Hg2GeSiAs4 (space group #1) by DFT-PBEsol -> D(E) averaged from about 0.4 eV below to about 0.4 eV above E_F 0.237 states/eV per atom, E − E(I-4 ordering) 72.12 meV/atom
AgPAsN (space group #5), C2 site ordering, fraction of unlike pairs = 50% by DFT-PBEsol (remark: doubtful: the cells may differ in a second way, such as a distortion that only some of them made, so their differences needn't come from the stated change) -> D(E) averaged from about 0.4 eV below to about 0.4 eV above E_F 0.229 states/eV per atom, E − E(I212121 ordering) 77.05 meV/atom
CuGeO3 (space group #14), +3% (001) biaxial strain by vdW-DF2 -> D(E) averaged from about 0.4 eV below to about 0.4 eV above E_F 0.482 states/eV per atom
Sc2Co3Si (space group #194) by SCAN -> D(E) averaged from about 0.4 eV below to about 0.4 eV above E_F 0.906 states/eV per atom